Task: estimate the EAM (force field) result for Mo5W3 [#65].
Answer: volume 15.8 Å3/atom